First-principles data

* wurtzite-phase Al0.67Sc0.33N (0001) layer between two grounded Ti-terminated TiN (111) contacts, 8 cation planes, ordered alloy, zigzag minority-cation chains, rock-salt TiN matched to film, abrupt, single domain, Ru-for-metal swap in the first electrode plane at the top interface, polarized away from the top interface: r²SCAN+rVV10 (remark: not checked against measurements; the electrode is strained by up to 5.6%; an electrode reconstructed) zero-field OOP polarization of the mid-film geometry (layered-hexagonal ref.) 106.5 μC/cm2, electric displacement field (D) at the film midplane 106.4 μC/cm2, out-of-plane strain ε_zz in the middle of the film (vs. bulk at the same in-plane lattice constants) 0.0 %